First-principles data

Calculations on AgZn3 [P-6m2, no. 187] (+3.6% isotropic strain within the (0001) plane) with PBE (remark: doubtful) yield a (0001) out-of-plane strain of -2.860 %.